Calculated properties

Compound  Case  Theory  Remark  Energy change on reactive adsorption of the gas-phase molecule (negative if exothermic) [eV]
SiMe2(NMe2)2 adsorbed on bare monoclinic HfO2(-111)  coverage 0.76 per nm², reacted: split into SiC4H12N (on Hf and O) and C2H6N (on Hf), 1 Si-N bond opened  HSE06-D3//r²SCAN+rVV10  not checked against measurements; other products may be lower  -2.86